Simulation summary

| formula | system | method | remark | strongest-binding-site segregation energy, relative to the most stable site in bulk Ru (negative if bound) [eV] |
|---|---|---|---|---|
| Zn-doped (101̄2)[12̄10] symmetric tilt grain boundary in hcp Ru | 1.46 solutes per nm² of boundary | RPBE | the same calculation in r2SCAN missed its lab check | -0.48 |